According to PBEsol on HSE06 geometries, a Si dangling bond (backed by three O) with added F (charge 0; 2.6 Å into the amorphous SiO2 from the interface; nearest its centre are F at 0.8 Å, Si at 0.8 Å and O at 2.0 Å) in a stack of structural model 4 of SiO$_{2}$ on (001)-oriented Si (remark: atoms' shifts narrowly missed their lab check; one small model of the interface) has an initial-state O 1s binding-energy shift caused by the defect (one atom 3.5 Å from the defect's centre, the lower in value of 2 sorts there) of -0.11 eV, an initial-state O 1s binding-energy shift caused by the defect (one atom 3.5 Å from the defect's centre, the higher in value of 2 sorts there) of 0.03 eV, an initial-state Si 2p binding-energy shift caused by the defect (one atom 3.5 Å from the defect's centre) of 0.09 eV, an initial-state O 1s binding-energy shift caused by the defect (one atom 3.6 Å from the defect's centre) of -0.05 eV, an initial-state O 1s binding-energy shift caused by the defect (one atom 3.9 Å from the defect's centre) of -0.05 eV and an initial-state O 1s binding-energy shift caused by the defect (one atom 4.1 Å from the defect's centre) of 0.07 eV.